Calculated properties

Fe2MnNi5Pd4 in P4/mmm was studied in optPBE-vdW, where its electronic DOS in a window of about ±0.4 eV centered on the Fermi energy equals 0.928 states/eV per atom, its degree of spin polarisation around E_F equals -40.82 % and its largest local spin magnetic moment μ_spin equals 3.303 μB.

A neutral In vacancy in Sc3In2AlN6 in P-3m1 (36-atom cell) was studied in r²SCAN, where its mean outward NN displacement Δr around the defect equals 0.110 Å and its maximum displacement of a host atom from its unrelaxed position equals 0.118 Å.

The (100) surface of K2HgSeTe in P21/m (15.9 Å film) was studied in HSE, where its calculated bandgap energy equals 1.70 eV.

Within PET-OMat-S (machine-learned potential), Al4Co7IrTa4 in Fd-3m (distant pair) is found to have a pair binding energy (negative = bound) of 0.020 eV.

Within HSE, Re substituting for vanadium in shcherbinaite (O5V2) (substitution level 1/8) is found to have a calculated energy separation between the highest filled and lowest empty states of 1.587 eV, a net spin magnetisation per cell of 2 μB and a largest local spin magnetic moment μ_spin of 0.746 μB.

Within r²SCAN, OPb4S7 in R3 is found to have a crystallographic density D_x of 5.738 g/cm3, an average nearest-neighbor distance of 2.234 Å, an a of 9.121 Å, a unit-cell parameter c of 12.88 Å, an average bond length from O to its 3 closest atoms of 2.302 Å and an average bond length from S to its 3 closest atoms of 2.655 Å.

The (101) facet of Cu2F8Zr in I422 (4.7-Å-thick slab) was studied in GGA-PBEsol, where its specific surface energy equals 0.34 J/m².

Neutral Mn on the Ca site in a sheet of Ca2I6Mn (periodic cell with 36 atoms) was studied in HSE, where its electron affinity (EA) equals 2.90 eV.

The (100) surface of La3Ni in Pnma (7.0 Å film) was studied in GGA-PBEsol, where its workfunction equals 2.98 eV.

A neutral Ca monovacancy in CaMoN4Sr2 in Pmn21 (periodic cell with 32 atoms) was studied in r²SCAN, where its net spin magnetisation per cell equals 2 μB and its largest local spin magnetic moment μ_spin equals 0.362 μB.

An isolated sheet of 12H polytype of CdI2 in P-3m1 (3L) was studied in HSE06+D3, where its average nearest-neighbor distance equals 3.002 Å, its separation of the outermost nuclei along the surface normal equals 17.52 Å and its average interlayer spacing equals 7.048 Å.

Within HSE, CuO8P2Zn2 in P-1 is found to have a total magnetic moment per atom of 0.08 Bohr magnetons per atom.

Within HISS, the (100) facet of AgLaNiSi2 in P4/nmm (6.3-Å-thick slab) is found to have a calculated bandgap energy of 0.00 eV.

Within GGA-PBEsol, Te substituting for As (site 1 of 2) in Nb4AsP3 in Cm (1 in 4) is found to have a ΔE_sub of 1.32 eV.

Within DFT-LDA, F substituting for Cl (site 4 of 4) in W2NCl8 in P-1 (1 in 24) is found to have an electronic DOS in a window of about ±0.4 eV centered on the Fermi energy of 0.587 states/eV per atom.

A neutral W monovacancy (site 3 of 3) in CN4V2W3 in P3m1 (40-atom cell, chemical potentials of the pure elements) was studied in HSE (remark: doubtful: it includes the strain energy of another functional's geometry), where its E_f equals -1.98 eV.

Within DFT-LDA, Ag3PS2Te2 in Pc is found to have a calculated bandgap energy of 0.58 eV.

The (100) surface of Al2BP2As in I-4m2 (9.1 Å film) was studied in HSE (remark: doubtful: it includes the strain energy of another functional's geometry), where its specific surface energy equals 0.82 J/m².

Within HSEsol+SOC, the (100) surface of BaAu3Si in I4mm (4.7 Å film) is found to have a calculated bandgap energy of 0.00 eV.

Within r²SCAN+rVV10, BrINbSe2 in P-1 is found to have a formation energy of -0.93 eV per atom.

Within MACE-MPA-0 (machine-learned potential), BaBrN3 in P21/m is found to have a formation energy of -0.92 eV per atom.

Within GGA-PBEsol, HfPt5Pb2 in I4/mmm is found to have an electronic DOS in a window of about ±0.4 eV centered on the Fermi energy of 0.470 states/eV per atom, an isotropic shear modulus μ (Hill approximation) of 36.91 GPa, a Young's modulus (Voigt–Reuss–Hill average) of 103.3 GPa, an ω_max(Γ) of the simulation cell of 193.9 1/cm, a ν (Hill average) of 0.400 and a polycrystalline P-wave velocity of 3.496 km/s.

Within r²SCAN+rVV10, a neutral S monovacancy (site 1 of 2) in AsS2SeSn4 in P2/m (32-atom cell, chemical potentials of the pure elements) is found to have an E_f of 1.57 eV.

Within HSE03, Ag substituting for Mn in Co2MnSn in Fm-3m (25% Ag-doped) is found to have an electronic DOS in a window of about ±0.4 eV centered on the Fermi energy of 0.437 states/eV per atom, a degree of spin polarisation around E_F of -51.11 %, a net spin magnetisation per cell of 26.44 μB and a largest local spin magnetic moment μ_spin of 4.120 μB.